DFT results

gaseous Hf(SiMe3)Cl3⁻, doublet, anion of: trichloro(trimethylsilyl)hafnium by ωB97X-D3(BJ) => zero-point energy 3.100 eV
clean Ru(0001) surface, surface Ru atom (bonded to 9 Ru, and to C of the adsorbate; level with the adsorbate-free surface's top heavy atom) beside intact adsorbed 3-hexyne, coverage 0.99 per nm² by r²SCAN+rVV10 => shortest bond length Ru-Ru 2.59 Å, longest bond length Ru-Ru 2.75 Å, bond length Ru-C (to the adsorbate) 2.17 Å
a-InGaZnO4, Zn atom (bonded to 5 O; 1.93 Å from the defect) at an O vacancy (charge +2; the missing O was bonded to 1 Ga and 2 Zn; nearest metals Zn at 1.9 Å, Ga at 2.1 Å, Zn at 2.6 Å, Zn at 2.8 Å and Zn at 3.3 Å) by DFT (r2SCAN) (remark: not checked against measurements; a learned potential made the glass; without the cell's charged background, about 0.2 eV higher per unit of positive charge; with the core hole its sign may differ) => initial-state Zn 1s binding-energy shift (relative to its element's mean in the defect-free film) 0.14 eV, initial-state Zn 1s binding-energy shift (relative to the same atom without the defect) 0.28 eV
amorphous Si4O5N2 with one added Cu atom, mean over cells' lowest sites by DD-PBE0 on r²SCAN geometries (remark: not checked against measurements; a learned potential made the glass) => transition level above valence band (+2/+1) 1.46 eV
W2/H-Si(110), with one H on every top Si atom, lowest form found, including any reaction with the surface by r²SCAN+rVV10 (remark: this method missed its lab check; it reacts with the surface, and a lower structure may well be missing) => binding energy per atom against isolated adatoms (positive if bound) 0.31 eV, energy per atom relative to the bulk metal 3.23 eV, binding energy per atom against free atoms (positive if bound) 5.12 eV
aqueous cleavage of the Si-N bond of Si(NH2)2-NH in the ring Si(NH2)2NH(SiH2NH) (a cluster model of silicon nitride) by F⁻, 3 further explicit waters, etchant at 1 mol/L, associative path by ωB97M-V/C-PCM//B3LYP-D4 (remark: this method missed its lab check; the change with temperature is unreliable; ωB97M-V's Si-N barriers are far below those from measured etch rates) => log10 of the Eyring rate per bond in s⁻¹ (80 °C, 1 mol/L of etchant) 2.6
a layer of atomic N on the Mo(110) surface, 5.3 N atoms/nm² by rev-vdW-DF2 (remark: this method missed its lab check on pure metals) => mean adsorption energy per N atom (N taken from gaseous NH3 minus 3/2 H2, negative if exothermic) -1.04 eV
the first transition state in the aqueous cleavage of the Si-Si bond of Si(SiH3)F2-SiH3 (a cluster model of silicon) by HF, 2 further explicit waters, etchant at 1 mol/L, associative path; at this point: Si-F forms and H transfer by ωB97M-V/SMD//B3LYP-D4 => Si-Si Wiberg bond order (bond to the leaving group) 0.94, intrinsic atomic orbital charge on the central Si 1.15 e, intrinsic atomic orbital charge on the leaving Si 0.37 e, Si-F Wiberg bond order (forming bond) 0.18
*Al(CH3)3 + *ScI3 → *Al(CH3)3I + *ScI2 on the mixed Al/Sc-terminated Al3Sc(111) surface by harmonic transition-state theory on r²SCAN+rVV10//rev-vdW-DF2 (remark: the same calculation in rev-vdW-DF2 missed its lab check on barriers; the saddle is only one stage's, and another may be higher; DFT didn't follow the whole path) => log10 of the forward rate constant in s⁻¹ (200 °C, per site at unit coverages) 2.4, log10 of the forward rate constant in s⁻¹ (300 °C, per site at unit coverages) 4.5, log10 of the forward rate constant in s⁻¹ (400 °C, per site at unit coverages) 5.9
antipolar orthorhombic (Pbca) Hf0.5Zr0.5O2 with Gd on 12.5% of the cation sites, Si on 6.25% of the cation sites and compensating vacancies on 3.12% of the O sites, stress-free, one quasi-random Hf13Zr13Gd4Si2O62 cell by DFT (PBEsol) (remark: not checked against measurements; 4f levels left out) => calculated band gap (counting any defect levels) 3.68 eV
amorphous In-Ga-Zn oxide (In:Ga:Zn = 5:1:3), O atom (bonded to 1 In and 2 Zn; to 2 In and 2 Zn without the defect; 3.71 Å from the defect) at interstitial H (charge +1; as a hydroxyl; nearest metals Zn at 2.3 Å, Zn at 2.6 Å, In at 2.6 Å, In at 2.6 Å and Ga at 2.8 Å) by LAK on r²SCAN geometries (remark: such values missed their lab check; a learned potential made the glass) => quadrupole coupling C_Q of ¹⁷O -3.60 MHz
amorphous 5:1:6 indium-gallium-zinc oxide, In atom (bonded to 6 O; 2.91 Å from the defect) at interstitial H (charge +1; as a hydroxyl; nearest metals Zn at 2.3 Å, Zn at 2.5 Å, In at 2.5 Å, In at 2.7 Å and In at 2.9 Å) by DFT (r2SCAN) (remark: not checked against measurements; a learned potential made the glass; without the cell's charged background, about 0.2 eV higher per unit of positive charge; with the core hole its sign may differ) => initial-state In 1s binding-energy shift (relative to its element's mean in the defect-free film) 0.10 eV, initial-state In 1s binding-energy shift (relative to the same atom without the defect) 0.04 eV